DFT results

Within DFT-PBEsol, trigonal InAl2N3 (space group P-3m1, trigonal) (at a pressure of 1.5 GPa) is found to have a calculated minimum direct band gap of 2.972 eV.
Within HSEsol, MnAu2Ga (space group Fm-3m) (on the lattice of MnCu2Ga) is found to have a net magnetization of 1.00 Bohr magnetons per atom.